DFT results

When rhombohedral GdScO$_{2}$ (gadolinium scandium oxide) in R$\bar{3}$m is calculated with r²SCAN, the splitting between the top valence band and the next same-spin band is 0.37 eV.
We ran r²SCAN on hexagonal Zr-Ta-Ni compound ZrTaNi$_{6}$ in P$\bar{6}$m2 and found that its K$_{0}$ is 217 GPa.
When orthorhombic CaLu$_{2}$O$_{4}$ (calcium lutetium oxide) in Pnma is calculated with r²SCAN, the m*$_{DOS}$ (electrons) is 0.85 m0, the electron effective density of states (Nc) at 300 K is 2e+19 per cm³, the energy separation to the next conduction band is 0.38 eV, the hole eff. mass is 2.7 m0, the valence-band density-of-states effective mass is 3.8 m0 and the effective density of states at the valence band edge at 300 K is 1.9e+20 per cm³.
When Mn7(HPO4)4(PO4)2 in P-1 is calculated with r²SCAN+U, the opposite-spin valence band edge below the VBM is 0.13 eV and the width of the fully spin-polarized energy window above the CBM is 0.14 eV.
We ran r²SCAN on trigonal Nb-W-Fe compound Nb$_{3}$WFe$_{8}$ in P3m1 and found that its Fe–Fe nearest-neighbor distance is 2.39 Å, its d$_{NN}$(Nb–Fe) is 2.76 Å and its d$_{NN}$(W–Fe) is 2.80 Å.
We ran r²SCAN+rVV10 on triclinic C$_{17}$H$_{14}$FIO$_{2}$S in P$\bar{1}$ and found that its average Bader charge of C is 0.05 e, its average Bader charge of H is 0.06 e, its average Bader charge of O is -1.24 e, its average Bader charge of S is 1.34 e, its average Bader charge of I is 0.14 e and its average Bader charge of F is -0.70 e.
We ran r²SCAN on triclinic Ni-Rh-Pt compound Ni$_{7}$RhPt$_{2}$ in P$\bar{1}$ and found that its absolute value of the spin moment μ$_{S}$ at the Rh site (SOC included) is 0.56 μ_B, its absolute value of the spin moment μ$_{S}$ at the Pt site (SOC included) is 0.27 μ_B and its total spin moment M$_{spin}$ with spin–orbit coupling (SOC) is 6.64 μB per formula unit.
We ran r²SCAN on Mn2Sn in P63/mmc and found that its number of electrons in occupied 3d states per Mn atom is 5.6, its manganese 3d band centre (filled states only, Fermi level at zero) is -3.26 eV, its number of electrons in occupied 5s states per Sn atom is 1.6, its tin 5s band centre (filled states only, Fermi level at zero) is -8.22 eV, its number of electrons in occupied 5p states per Sn atom is 3.5 and its tin 5p band centre (filled states only, Fermi level at zero) is -3.50 eV.